- Al5P3NSb (space group R3m): r²SCAN calculated band gap 0.0 eV
- ScRuNiZn (space group #47): rSCAN volume 14 Å³/atom
- LiRh (space group #187): HSE06 lowest optical phonon at the zone centre (negative if imaginary) 179.4 cm⁻¹
- Ti$_{4}$Co$_{2}$Al$_{3}$Ga$_{3}$ (space group #139): PBEsol formation energy -0.5 eV/atom
- BaMg$_{3}$Te$_{4}$ (space group #221): r²SCAN volume 32 Å³/atom
- Al$_{3}$P$_{2}$As (space group #44): r²SCAN (remark: without LO-TO splitting) highest zone-center phonon 438 cm-1
- Sr$_{6}$SnS$_{8}$ (space group #225): LDA calculated band gap 1.0 eV
- Cd$_{3}$Hg$_{2}$Se$_{5}$ (space group #160), -0.5% biaxial strain in the (10-10) plane: r²SCAN lowest optical phonon at the zone centre (negative if imaginary) 16.83 cm⁻¹
- MgCd$_{5}$HfO$_{8}$ (space group #71): r²SCAN electron effective mass 0.23 m_e
- NiTaP$_{2}$ (space group #194): HSE06 density of states within about 0.2 eV of the Fermi level 0.291 states/eV per atom
- silver zinc phosphate (space group #82): r²SCAN lattice constant a 5.141 Å, lattice constant c 7.513 Å, density 4.487 g/cm³, mean distance to the nearest neighbour 1.720 Å, shortest distance from Zn to its first shell of neighbours 1.945 Å, longest distance from Zn to its first shell of neighbours 1.945 Å
- VMo (space group #35), on the lattice of NbMo: PBEsol resistivity at 300 K 18 μΩ cm